trigonal K4Hf5O12 (P-3m1, trigonal) was studied in PBEsol, where its depth of the electron polaron eigenvalue below the CBM from the polaron equations equals 1.18 eV, its max. atomic displacement (electron polaron) equals 0.150 angstrom, its root-mean-square radius of the electron polaron equals 3.0 angstrom, its E_ST (electron, polaron equations) equals 0.32 eV, its self-trapped hole level depth from the polaron equations equals 1.72 eV and its largest atomic displacement in the hole polaron equals 0.18 angstrom.